With HSE06, we obtain for AlLiAs<sub>2</sub>O<sub>7</sub> (C2) a calculated energy gap of 5.63 eV.
With HSE06, we obtain for Mg<sub>2</sub>AsN<sub>3</sub> (Cmc2<sub>1</sub>) a calculated energy gap of 4.14 eV.
With r2SCAN+D4, we obtain for Ge<sub>3</sub>AsP<sub>2</sub> (C2/m) a calculated energy gap of 0.79 eV.
With HSE06, we obtain for GaAgTe<sub>2</sub> (I-42d) a calculated energy gap of 1.23 eV. In experiments on it, the band gap is 1.31 eV (chalcopyrite, 300 K, direct).
Calculations on SrGeP<sub>2</sub>O<sub>8</sub> (C2/m) with HSE06 yield a calculated energy gap of 6.45 eV.
Calculations on Sn<sub>2</sub>Mg<sub>2</sub>As<sub>3</sub>P (C2) with HSE06 yield a calculated energy gap of 1.43 eV.
Calculations on orthorhombic Bi<sub>2</sub>SiO<sub>5</sub> (Cmc2<sub>1</sub>) with DD-r2SCANH with spin-orbit coupling yield a calculated energy gap of 4.57 eV.
Calculations on ZnCdS<sub>2</sub> (P-4m2) with DD-RSH-CAM with spin-orbit coupling yield a calculated energy gap of 3.13 eV.
Calculations on ReNaO<sub>4</sub> (I4<sub>1</sub>/a) with HSE06 yield a calculated energy gap of 5.14 eV.
Calculations on Ta<sub>2</sub>InBiO<sub>8</sub> (P2/c) with HSE06 yield a calculated energy gap of 4.49 eV.
Calculations on Bi4GaTe7 (P-3m1) with r2SCAN+rVV10 yield a calculated energy gap of 0.00 eV.
Calculations on AlLu<sub>3</sub>O<sub>6</sub> (Cmc2<sub>1</sub>) with HSE06 yield a calculated energy gap of 5.83 eV.
With r2SCAN, we obtain for Rh<sub>6</sub>NaAs<sub>4</sub> (P-6m2) a calculated energy gap of 0.00 eV.
With r2SCANh, we obtain for Ca<sub>2</sub>Ge<sub>7</sub>O<sub>16</sub> (P-4b2) a calculated energy gap of 4.89 eV. Experiment gives Ca2Ge7O16 (P-4b2) an optical gap of 5.5 eV (powder, diffuse reflectance).
With HSE06, we obtain for InSiSe<sub>3</sub> (R-3) a calculated energy gap of 1.68 eV.
With r2SCAN+rVV10, we obtain for W<sub>2</sub>ScLiO<sub>8</sub> (C2/c) a calculated energy gap of 3.83 eV.
With HSE06, we obtain for WTi<sub>3</sub>N<sub>4</sub> (Pm-3m) a calculated energy gap of 0.00 eV.
Calculations on Tc<sub>3</sub>NbHf<sub>2</sub> (P4/mmm) with r2SCAN yield a calculated energy gap of 0.00 eV.
With HSE06, we obtain for NbCuCs<sub>2</sub>Te<sub>4</sub> (Fddd) a calculated energy gap of 1.39 eV.
Calculations on FeCa<sub>2</sub>O<sub>3</sub>Br (P4/nmm) with HSE06 yield a calculated energy gap of 3.88 eV.
With r2SCAN+U, we obtain for CrLaSbO<sub>6</sub> (Cc) a calculated energy gap of 1.14 eV.
With HSE06, we obtain for Mg<sub>2</sub>As<sub>2</sub>O<sub>7</sub> (C2) a calculated energy gap of 5.52 eV.
With DD-RSH-CAM with spin-orbit coupling, we obtain for chalcopyrite GaLiTe<sub>2</sub> a calculated energy gap of 2.65 eV. Measurements on GaLiTe2 (I-42d) find a band gap of 2.31 eV (chalcopyrite).
Calculations on RuZn3 (I4/mmm) (no spin) with r2SCAN yield a calculated energy gap of 0.00 eV.